Simulation summary

[HSEsol] Ca2MoO5 in C2, (100) surface, 8.6 Å film (remark: doubtful: it includes the strain energy of another functional's geometry): surface formation energy = 1.06 J/m2
[PBEsol] YbBr2 in Pnnm, (010) surface, 6.8 Å film: surface formation energy = 0.27 J/m2
[r2SCAN] MoVC₂ (molybdenum vanadium carbide) in No. 164, (101̄0) slab, t_film = 7.4 Å: surface formation energy = 2.16 J/m2
[PBEsol] La₅Sn₂Ge (lanthanum tin germanide) in No. 55, (010) slab, t_film = 19.0 Å: surface formation energy = 0.95 J/m2
[PBEsol] InGa2B2P5 in R3m, (11-20) surface, 7.3 Å film: surface formation energy = 0.51 J/m2
[PBEsol] RhCo₄Pt₃ intermetallic in No. 12, (010) slab, t_film = 4.0 Å: surface formation energy = 2.53 J/m2
[MEAM (force field)] MoPd₃ intermetallic in No. 139, (100) slab, t_film = 5.7 Å: surface formation energy = 1.97 J/m2
[PBEsol] Hf₃Au₂CuAl₃ intermetallic in No. 189, (101̄0) slab, t_film = 5.8 Å: surface formation energy = 2.08 J/m2